Calculated properties

Formula  Space group  Case  Method  Result
Ag2 In1 Sb2 Sn1  No. 160  -1.5% uniaxial strain along [0001]  HSEsol  density of states within about 0.2 eV of the Fermi energy 0.280 states/eV per atom; energy relative to the unstrained structure 0.610 meV atom⁻¹; tension-positive uniaxial stress -0.519 GPa
Co1 Mn1 P4  No. 10  on the lattice of MnRuP4  TM  density of states within about 0.2 eV of the Fermi energy 0.243 states/eV per atom; spin polarization P close to the Fermi level -51.95 %; largest on-site spin moment 0.687 μB